Computed values

| crystal | symmetry | system | method | remark | result |
|---|---|---|---|---|---|
| GeSbTe3 | R-3 | (0001) surface | r2SCAN+rVV10 | - | E_vac − E_VBM 4.93 eV |
| GaHf₂Sb₃(001) surface | P-4m2, #115 | - | r2SCAN meta-GGA | - | surface formation energy 0.83 J/m2 |
| ZnSiAsP | Cc, #9 | temperature: 300 | r2SCAN+rVV10 | - | c-axis lattice thermal conductivity at 300 K from the Boltzmann transport equation with r2SCAN 24.04 W/(m·K) |
| Sc₅Gd₃O₁₂ | Ia-3d, #230 | - | r2SCAN meta-GGA | - | bulk elastic modulus 145 GPa |
| NiCaGe₂ | Cmcm, #63 | - | r2SCAN, from the optical spectrum | - | free-carrier plasma frequency ωp 4.90 eV |
| VTi₃N₄ | Pm-3m, #221 | - | r2SCAN meta-GGA | - | shear modulus μ 202 GPa; tensile modulus 492 GPa |
| zircon dysprosium vanadate | - | - | r2SCAN+rVV10 | 4f moments left out | magnetic moment 0.00 Bohr magnetons per atom |
| Sc₆SbSe₃ | P2₁/m, #11 | - | r2SCAN, with independent particles | - | k (film, λ = 365 nm) 1.62; thin-film refractive index (n) at λ = 365 nm 2.18 |
| In2TiO5 | Pnma | - | r2SCAN meta-GGA | - | magnetic moment 0.00 Bohr magnetons per atom |
| Cu2MgSiS4 | Pmn21 | - | r2SCANh | - | static εr 7.6 |
| VAlTe₂O₈ | P2₁/c, #14 | - | r2SCAN+U+rVV10 | - | maximum directional κL at 300 K from the r2SCAN+U phonon Boltzmann transport equation 3.83 W/(m·K) |
| Ce11O20 | P-1 | - | r2SCAN meta-GGA | - | computed band gap 0.00 eV |